DFT results

1. freestanding (101)-oriented Hf0.5Zr0.5O2 thin film 8 cation layers thick, cut from the ferroelectric orthorhombic Pca2_1 phase, polar axis c, Hf and Zr in alternate planes, with 3 H2O taken up on each face per 37 Å² cell: LDA on r2SCAN+rVV10 geometries (remark: not checked against measurements; it may have no barrier to the lower form; sensitive to the arrangement of H; only metastable) vacuum level at the polarization's positive face minus that at its negative face -2.39 eV